crystal; symmetry; system; theory; result; experiment
cadmium tin antimonide (CdSnSb2); I-42d; -; r²SCAN; V/N 35.0 Å³ per atom; -
KCl5; P-1; (100) surface; r2SCAN+rVV10; ionisation energy 7.19 eV; -
Be2N3P; Cmc2_1; -; r²SCAN; ΔH_f -1.17 eV per atom; -
manganese cobalt boride (Mn2CoB2); Cmmm; (131) surface; r²SCAN; E_surf 2.71 J/m^2; -
Fe2MnSi; Fm-3m; double counting: fixed, bands: pbesol, kelvin: 600; PBEsol+DMFT at 600 K with a fixed double counting; magnetic-ion contribution to the states at the poorer edge of the DMFT gap (0 if there is no gap or a wide band sets it) 0.00 %; -
MgPtBi; F-43m; -; r²SCAN; incompressibility 92 GPa; -
hexagonal GaN; -; -; HSE06; theoretical band gap E_g 3.20 eV; band gap = 3.5 eV (wurtzite, 300 K)
SSeSn2(110); Pmc2_1; -; r2SCAN+rVV10; E_surf 0.38 J/m^2; -